{"formula": "NaMn7O7F", "sg": "P3m1", "case": "+1.6% uniaxial strain along [0001]", "xc": "r2SCAN", "remark": "not the ground state", "computed band gap [eV]": 0.0}